First-principles data

Formula	System	Method	Remark	Result
amorphous gallium zinc oxide with an atomic Ga:Zn ratio of 1:5	Zn atom (bonded to 4 O; 2.81 Å from the defect) at an O vacancy with one H 2.1 Å away (charge -1; as H on metal; the missing O was bonded to 1 Ga and 2 Zn; the metals nearest to the vacant site are Ga at 1.4 Å, Zn at 1.7 Å, Zn at 1.7 Å, Zn at 2.9 Å and Ga at 3.2 Å)	LAK on r²SCAN geometries	such values missed their lab check; a learned potential made the glass; metals trap two of the electrons, and in HSE06 such forms are almost never as stable as charge +1	zinc-67 quadrupolar coupling C_Q 27.4 MHz
amorphous gallium zinc oxide with an atomic Ga:Zn ratio of 1:2	Zn atom (bonded to 4 O; 3.76 Å from the defect) at an O vacancy (charge 0; the missing O was bonded to 1 Ga and 3 Zn; nearest metals Zn at 1.4 Å, Ga at 1.7 Å, Zn at 2.5 Å, Zn at 2.7 Å and Zn at 2.8 Å)	r²SCAN	such values missed their lab check; a learned potential made the glass	zinc-67 quadrupolar coupling C_Q 17.6 MHz; electric field gradient asymmetry parameter 0.68